First-principles data

OFR2 gives neutral N in an interstitial position in Sc8PTe3S3 (space group No. 166) (30 atoms per supercell) a density of states N(E) averaged over approximately EF ± 0.4 eV of 0.547 states/eV per atom.